Computed values

α-cristobalite SiO2(101) with 4.9 single silanols per nm², N atom (in ClH2NOV; bonded to 2 H and V; donating an H bond to O) of the adsorbed product of the step O-VOCl2* + NH3 → O-VOCl(NH2)* + HCl (earlier: VOCl3 binds at O-H and loses Cl as HCl), coverage 0.61 per nm² / r²SCAN on r²SCAN+rVV10 geometries (remark: the product may have lower forms) / net Bader charge of the nitrogen atom in the ground state -1.27 e / net Bader charge of the core-ionized nitrogen atom, core-hole charge included -1.25 e / adsorbate Bader electron gain in the core-hole state (overstates charge transfer) 0.21
wurtzite AlN (P63mc), B on Al's site next to Si on Al's site, charge -1, atom: N with 1 Si at 1.68 Å and 2 Al at 1.84 to 1.85 Å, 1.7 Å from the defect / DFT (r2SCAN) / net Bader charge on N in the ground state -2.31 e / change in N Bader charge relative to the perfect crystal 0.09 e
gallium mononitride (GaN), Hg_Ga defect, charge -1 / DFT (r2SCAN) / average Bader charge of 4 N atoms 2.2 Å from the defect center -1.53 e / average Bader charge of 11 Ga atoms 3.2 Å from the defect center 1.62 e
β-Si3N4(10-10) surface with 4.5 NH2 and 4.5 NH groups per nm², surface N atom (bonded to 2 H and Si, and to Hf of the adsorbate; donating an H bond to N; level with the adsorbate-free surface's top heavy atom; one of 2 alike) beside intact adsorbed Hf(NMe2)4, coverage 0.76 per nm² / r²SCAN on r²SCAN+rVV10 geometries / net Bader charge of the nitrogen atom in the ground state -1.68 e / net Bader charge of the core-ionized nitrogen atom, core-hole charge included -1.56 e